Computed values

Compound	Space group	System	Functional	Remark	Result	experimental value
B3N2P	Fmm2, no. 42	-	r²SCAN+D3(BJ)	-	computed bandgap energy 0.49 eV	-
BeAsP	Pna21	-	r²SCAN	-	direction-averaged hole mass mh (harmonic mean) 0.561 m_0	-
nitronium nitrate (N2O5)	P6_3/mmc, no. 194	-	SOGGA11	-	computed direct gap Eg,dir 0.646 eV	-
MnFe2Si3	Cmmm, no. 65	on the lattice of MnFe2Ge3	PET-OMat-S (machine-learned potential)	-	G_VRH 72.73 GPa; Young's modulus (Voigt–Reuss–Hill average) 179.3 GPa; polycrystalline Poisson's ratio ν (Hill average) 0.233; isotropic aggregate VP 6.649 km/s; transverse sound velocity vt of the polycrystalline aggregate 3.923 km/s; θD^el 528.4 K	-
ZnSe	P6_3mc, no. 186	-2.4% uniaxial strain along [11-20]	HSE	-	computed direct gap Eg,dir 2.429 eV	unstrained ZnSe (cubic, F-43m): band gap 2.67 eV (300 K)
LaLuPBi	R3m, no. 160	-	MACE-MPA-0 (machine-learned potential)	-	E_f -1.20 eV/atom	-
CuSnSb2	I-42d, no. 122	at 3 GPa	HSE	-	computed bandgap energy 0.00 eV	-
GeSn5N8	F-43m	-	GGA-PBEsol	without LO-TO splitting	highest Γ-point phonon frequency 761 cm⁻¹	-
Zr6AlCrO2	Amm2	at 4 GPa	GGA-PBEsol	-	computed bandgap energy 0.00 eV	-
Fe3Ni	Immm, no. 71	-	GGA-PBEsol	-	density 8.492 g/cm3; avg. NN distance rNN 2.415 angstrom; cell parameter a 2.884 angstrom; unit cell dimension b 3.921 angstrom; unit-cell edge length c 7.825 angstrom; mean bond length between the Ni site and its 14 nearest neighbours 2.594 angstrom	-
InZrN2	P4/mmm, no. 123	-	r²SCAN	-	DOS within ~0.2 eV of EF 0.277 states/eV per atom; avg. Fermi velocity vF 7.998 10⁵ m/s; G_VRH 84.32 GPa; Young's modulus (Voigt–Reuss–Hill average) 221.7 GPa; single-crystal elastic constant C11 355.6 GPa; single-crystal elastic constant C12 124.6 GPa	-
TiHf2NbO8	Cm, no. 8	+2.4% uniaxial strain along [001], other dimensions held	GGA-PBEsol	-	elastic strain energy 6.970 meV/atom; uniaxial tensile stress (negative in compression) 7.431 GPa	-
Na2HfF6	Immm, no. 71	-	GGA-PBEsol	doubtful	direction-averaged hole mass mh (harmonic mean) 3.971 m_0	-
Pt3AuZn4	P4/mmm, no. 123	+1.5% uniaxial strain along [100], other dimensions held	r²SCAN	-	avg. NN distance rNN 2.679 angstrom; shortest Zn–X distance (X in the first shell) 2.653 angstrom; longest Zn bond length in the first coordination shell 2.915 angstrom	-
Cd4Zn2S3Te3	Cm, no. 8	-0.5% biaxial strain in the (001) plane	GGA-PBEsol	-	average volume per atom 26.7 A^3/atom	-
UAsTe	I4/mmm	-	SevenNet-l3i5 (machine-learned potential)	-	E_f -0.70 eV/atom	-